Simulation summary

HSE06 on r²SCAN geometries run on S1 Zn1 (space group #216), phosphorus on the sulfur site at the undissociated screw dislocation, Burgers vector 1/2⟨110⟩, line along ⟨110⟩, core structure: shuffle set, in the middle of a six-membered ring, one defect per 15.2 Å of line (remark: not checked against measurements) finished: thermodynamically stable defect charge state at the core, midgap Fermi level = -1 e, most stable charge state in the bulk with the Fermi level at mid-gap = -1 e, (+1/-1) transition level above the bulk valence band maximum for the defect at the dislocation core = 1.37 eV, ε(+1/0) − E_VBM in the bulk = 0.04 eV, ε(0/-1) − E_VBM in the bulk = 0.80 eV
ωB97M-V//r²SCAN+rVV10 run on H-covered Ge(111), reaction GeCl4(g) + H* → GeCl3* + HCl(g) (exchange with a surface group; the two bonds swap partners) at a surface Ge atom, 1.25 nm² cell (remark: not checked against measurements) finished: net reaction energy including product desorption, from separated reactants to separated products = -0.45 eV
TASK on r²SCAN geometries run on In₂O₃ in the Ia-3 structure with 1.04% substitution of O by S (4.8×10²⁰ cm⁻³), periodic dopants in charge state q = 0, undoped lattice parameters from r2SCAN, w/o SOC (remark: not checked against measurements) finished: electron–dopant coupling strength (RMS matrix element × cell volume, Δk = 0.54 Å⁻¹, 0.99 eV from the CB edge) = 21 eV Å³
r²SCAN+rVV10//rev-vdW-DF2 run on reaction Ir(cod)(Cp)* + H* → Ir(cod)* + CpH* on Ir(100), cod: 1,5-cyclooctadiene (remark: the same calculation in rev-vdW-DF2 missed its lab check; the path may rise further; only an estimate, as no saddle converged) finished: E_act vs. separately adsorbed reactants = 0.42 eV